First-principles data

r2SCAN ΔSCF on HSE06 geometries predicts that an Al atom (bonded to 3 O at 1.81 to 1.84 Å and 1 Al at 2.77 Å; 1.5 Å from the defect's centre; 2.0 Å into the amorphous Al2O3 from the interface) at an O vacancy (charge 0; 2.1 Å into the amorphous Al2O3 from the interface) in a stack of amorphous Al2O3/amorphous In3GaZn2O8 heterostructure (remark: atoms' shifts narrowly missed their lab check; one small model of the interface; the frozen core made Al's shifts 12% off in test molecules) has a ΔBE(Al 2p) vs. the interior mean of defect-free amorphous Al2O3 of -0.83 eV.
PBEsol ΔSCF on HSE06 geometries predicts that an Al atom (bonded to 5 O at 1.72 to 1.95 Å; 2.5 Å from the defect's centre; 3.3 Å into the amorphous Al2O3 from the interface) at an O vacancy with added S (charge +4; 5.3 Å into the amorphous Al2O3 from the interface) in a stack of amorphous Al2O3/amorphous InGaZnO4 heterostructure (remark: atoms' shifts narrowly missed their lab check; one small model of the interface; includes a wider rearrangement of the stack; atoms move off their sites; the frozen core made Al's shifts 12% off in test molecules) has a ΔBE(Al 2p) vs. the interior mean of defect-free amorphous Al2O3 of 1.95 eV, an aluminum 2p chemical shift excluding final-state screening, referred to the average photoemission line inside the amorphous Al2O3 film without the defect of 2.00 eV and a screening contribution to the Al 2p binding-energy shift with respect to the average inside the a-Al2O3 without the defect of -0.05 eV.
HSE06 ΔSCF on r2SCAN geometries gives Bi incorporated on the Al sublattice in rhombohedral perovskite LaAlO3 (charge +2, atom: Al with 6 O at 1.86 to 1.91 Å, 3.9 Å from the defect) (remark: such values missed their lab check, which had only other elements) a ΔBE(Al 2p) vs. defect-free bulk of 0.24 eV.